First-principles data

When a free-standing (001) film of 6 cation layers cut from antipolar orthorhombic (Pbca) Hf0.5Zr0.5O2 (indexed on a 10.0 × 5.2 × 5.1 Å cell, Hf and Zr in alternate planes, bare, doped with 2 Y for Hf and 1 O vacancy per 53 Å² cell, dopants in the second cation layer) is calculated with r²SCAN+rVV10 (remark: not checked against measurements; includes a lasting rearrangement of the host), the solution energy (taking up bixbyite Y2O3 and giving off monoclinic HfO2) is -0.186 eV per Y and the change on doping in the vacuum-level step (face near the dopants minus far face) is 1.11 eV. We ran PBEsol on r²SCAN+rVV10 geometries on an isolated slab with 6 metal-atom layers built from bulk ferroelectric Pca21 ZrO₂ in the (100) orientation (polar axis c, 1×2 cell, bare, 1 Y for Zr and 1 interstitial H per 51 Å² cell, dopants in the outermost cation layer) (remark: not checked against measurements; the doped film is only metastable) and found that its solution energy (taking up bixbyite Y2O3 and H2O and giving off monoclinic ZrO2) is -1.235 eV per Y and its change on doping in the vacuum-level step (face near the dopants minus far face) is -1.10 eV.